## interstitial Rh in amorphous Nb<sub>2</sub>O<sub>5</sub>, midgap Fermi level
HSE06 on r2SCAN geometries results
remark: not checked against measurements; a learned potential made the glass
thermodynamically stable charge state: 3 e

## intermediate in the aqueous cleavage of the Ge-Ge bond of GeH2(GeH3)-GeH3 (a cluster model of germanium) by HF2⁻, 6 further explicit waters, etchant at 1 mol/L, direct path with no adduct; at this point: with the bond broken and a new group on the center
ωB97M-V/SMD//B3LYP-D4 results
Wiberg bond index of the Ge–Ge bond to the leaving group: 0.10
intrinsic atomic orbital partial charge on the central germanium atom: 0.64 e
IAO atomic charge on the departing Ge atom: -0.28 e
WBI of the newly formed Ge–F bond: 0.46

## wet-chemical oxidation of SiGe by aqueous H<sub>2</sub>O<sub>2</sub> as modeled at the Ge-Ge bond of the Ge(SiH<sub>3</sub>)<sub>2</sub>(OH)-GeH<sub>3</sub> cluster, concerted oxidation with 3 additional explicit waters, etchant concentration 1 mol L⁻¹
r2SCAN-D4/SMD//B3LYP-D4 results
remark: this method missed its lab check
transition-state Gibbs free energy relative to separated reactants, formation of 2 Ge-O bonds with Ge-Ge and O-O cleavage at 25 °C: 112.9 kJ mol⁻¹

## non-crystalline In-Zn oxide of metal composition In:Zn = 2:1, O atom (bonded to 3 In and 1 Zn; 2.72 Å from the defect) at interstitial H (charge -1; as H on metal; nearest metals Zn at 1.9 Å, In at 2.0 Å, Zn at 2.1 Å, Zn at 2.8 Å and In at 3.3 Å)
HSE06 on r2SCAN geometries results
remark: such values missed their lab check; a learned potential made the glass; usually not the lowest form at this charge
¹⁷O C_Q: -2.38 MHz

## a parallel bilayer of CdI2-type ZnBr2 on ZrS2 in AbC BcA stacking, sites lettered from the bottom, anions in capitals, strained to a common lattice
HSE06-D3(BJ) on r2SCAN+rVV10 geometries results
remark: not checked against measurements
electrostatic potential jump from the vacuum below to the vacuum above: 38.4 mV

## reaction Ru(CH2CHCHCH2)(PhEt)(g) + 6 N2H4(g) → Ru(s) + 12 HCN(g) + 14 H2(g), PhEt: ethylbenzene
ωB97M(2) with measured sublimation enthalpies results
remark: the same calculation in ωB97M-V missed its lab check
ΔH_298K for the reaction: 9.29 eV

## zircon-type hafnium silicate, Sn<sub>Hf</sub>, total magnetic moment 1 μB for q = -1 and 0 μB for q = -2
r2SCAN results
remark: one charge is never the lowest (negative U); this method missed its lab check
charge-state transition level (-2/-1) referenced to the VBM: 4.34 eV
charge-state transition level (-2/-1) under the CBM: 1.65 eV

## AlN(10-10), with one NH2 on each top Al and one H on each top N, band of the Al-N stretch of NH2 bonded to Al (mixed with the motion of the slab's own bonds; the lower in wavenumber of 2 such; 5 modes per cell) at the reacting site before the step N-H* + HfCl4 → N-HfCl3* + HCl, 0.9 nm² cell
r2SCAN+rVV10 results
ω<sub>harm</sub> (lowest mode of the band): 706 cm⁻¹
highest harmonic normal-mode frequency within the band: 723 cm⁻¹